compound; symmetry; system; functional; remark; mean nearest-neighbor separation [angstrom]; slab thickness between the outermost nuclei [angstrom]; shortest interatomic distance [angstrom]
Mg2Ga; P63/mmc; (0001) surface, 21.6 Å film; r²SCAN; -; 2.908; 18.82; 2.891
La2Sb; I4/mmm; (100) surface, 6.9 Å film; r²SCAN; -; 3.299; 5.895; 3.258
Ta4Ir; I4/m; (110) surface, 10.1 Å film; r²SCAN; -; 2.734; 8.692; 2.619
RbKAuAs; Ama2; (110) surface, 12.1 Å film; GGA-PBEsol; -; 2.892; 12.92; 2.421
FeBi2; I4/mcm; (101) surface, 8.7 Å film; GGA-PBEsol; -; 2.622; 7.061; 2.388
monoclinic RuCoNi(100) slab; C2/m; t_film = 5.2 Å; r²SCAN; -; 2.525; 3.458; 2.520
Sn2Ge3SeTe4; R3m; (11-20) surface, 6.5 Å film; HSE; doubtful: the cell's symmetry or starting geometry may have kept it from a lower structure; 2.693; 4.209; 2.525
orthorhombic BeZnS₂(100) slab; Pna2₁; t_film = 6.2 Å; HSE; -; 2.085; 4.569; 1.973